Computed values

hybrid DFT (HSE06) predicts that the point defect S_I (site 1 of 2) in Br2 Cu1 Fe1 I2 [P1, No. 1] (substituted fraction x = 1/8) has a calculated largest eigenvalue gap in the neighborhood of the Fermi level of 1.285 eV, a calculated gap between the highest occupied and lowest unoccupied levels of 1.285 eV, a net spin magnetic moment per cell of 1 μ_B and a max. atomic spin moment ms of 3.930 μ_B. DFT (r2SCAN) gives the point defect Hg_Te⁰ (site 3 of 3) in Hg7 S1 Te6 [I4̄m2, No. 119] (28-atom host supercell) (remark: doubtful: the moment doesn't fit the electron count, so bands are partly filled on this k-mesh) a net spin magnetic moment per cell of 0.815 μ_B and a max. atomic spin moment ms of 0.053 μ_B. WC gives Co4 Ge1 Si3 V4 [P4̄3m, No. 215] (remark: doubtful: it includes the strain energy of another functional's geometry) a formation energy per atom of -0.57 eV atom⁻¹. AM05 gives Ca1 Sn1 Zn1 [Pnma, No. 62] (remark: doubtful: it includes the strain energy of another functional's geometry) a formation energy per atom of -0.47 eV atom⁻¹.